According to r2SCAN+SOC, a Ti-on-Nb substitution (Ti_{Nb}) in tetragonal Ta-Nb-Mo compound TaNb2Mo3 in P4/mmm (1 in 8) has a density of states N(E) averaged over approximately EF ± 0.4 eV of 0.796 states/eV per atom.
At the SOGGA level, the (100) surface of Rb2PdH4 in I4/mmm (15.0 Å film) shows a VBM depth below vacuum of 4.5 eV.